Simulation summary

WSe2, primary knock-on tungsten atom, 2H, 6-fold Se-coordinated, 150 atoms at 0 K, r2SCAN+rVV10 cell, knock-on direction ~3° off [-1010], 38° off a bond direction, 1.6 Å miss distance to the W atom 2.9 Å downstream, E_PKA = 42.8 eV, one trajectory; r²SCAN molecular dynamics; kinetic energy of the struck atom (at 9.85 fs): 37.44 eV; kinetic energy of the struck atom (at 13.49 fs): 33.01 eV; kinetic energy of the struck atom (at 19.48 fs): 24.42 eV; kinetic energy of the struck atom (at 29.39 fs): 12.81 eV; kinetic energy of the struck atom (at 41.64 fs): 5.81 eV; kinetic energy of the struck atom (at 62.99 fs): 2.29 eV
Sb2Te3, primary knock-on tellurium atom, tetradymite, 140-atom cell, T = 0 K, lattice relaxed with r2SCAN+rVV10, knock-on atom with 3 Sb neighbours, launched along [0.93 -1 0.07 -0.01], 36° from pointing straight at a bonded neighbour, 1.8 Å miss distance from the Sb atom 2.4 Å ahead, one MD trajectory, recoil energy 8.29 eV; r²SCAN molecular dynamics; kinetic energy of the struck atom (at 81.26 fs): 2.51 eV; kinetic energy of the struck atom (at 118.36 fs): 1.71 eV; kinetic energy of the struck atom (at 177.77 fs): 0.24 eV; kinetic energy of the struck atom (at 267.77 fs): 0.05 eV; kinetic energy of the struck atom (at 395.27 fs): 0.54 eV; kinetic energy of the struck atom (at 590.27 fs): 0.19 eV